Simulation summary

compound, case, functional, remark, shortest bond length O-Hf [Å], longest bond length O-Hf [Å], bond length O-Hf (to the adsorbate) [Å]
a-HfO2 functionalized with OH at 6.7 groups/nm², "surface O atom (bonded to 3 Hf, and to Hf of the adsorbate; 3.6 Å below the adsorbate-free surface's top heavy atom; one of 2 alike) beside intact adsorbed Hf(OMe)4, coverage 0.84 per nm²", r2SCAN+rVV10, "one small patch, and a learned potential made the glass", 2.07, 2.46, 2.18